Formula & Space group & Case & Functional & Longest Mg–neighbour distance in the first coordination sphere [Å] & out-of-plane strain ε$_⊥$ for the (001) orientation [%] \\
\hline
Mg2GeO2S2 & Cm & +1.2% biaxial strain in the (001) plane & DFT-PBEsol & 2.584 & -0.422 \\